Computed values

Q: What does PET-OMat-S (machine-learned potential) give for Ga<sub>5</sub>C<sub>3</sub>N [No. 186]?
A: The shear modulus (Hill average) is 91.80 GPa, the Young's modulus (Hill average) is 222.3 GPa, the elastic constant C11 is 284.9 GPa, the elastic constant C12 is 89.68 GPa, the elastic constant C13 is 48.26 GPa and the elastic constant C33 is 225.9 GPa.

Task: estimate the WC result for CdHgZnS<sub>3</sub> [No. 156].
Answer: computed smallest direct gap 0.415 eV